Calculated properties

According to a mean-field microkinetic model on r2SCAN+rVV10//rev-vdW-DF2 (worse than guessing on published processes), thermal ALD of TiSi2 on Si/Ti-terminated C54-TiSi2(131) (axes a < b < c) from Ti(N(CH3)2)3Cp, then Si2H6 (doses: 10 Pa for 2 s then 100 Pa for 10 s, with 5 s purges) (remark: this model missed its lab check; the precursor already loosens a ligand as it lands; the model has no sink for the precursor's carbon, so any that stays limits growth; saturation is unsure, as dense layers rebuild the surface; no growth of TiSi2, with solid SiC favoured; that may be false, as this functional puts deposition too far uphill) has a net growth per cycle (GPC) of Si at 100 °C of 0.00 atoms/nm², a net growth per cycle (GPC) of Ti at 100 °C of 0.00 atoms/nm², a net growth per cycle (GPC) of Si at 200 °C of 0.00 atoms/nm², a net growth per cycle (GPC) of Ti at 200 °C of 0.00 atoms/nm², a net growth per cycle (GPC) of Si at 300 °C of 0.012 atoms/nm² and a net growth per cycle (GPC) of Ti at 300 °C of 0.0062 atoms/nm².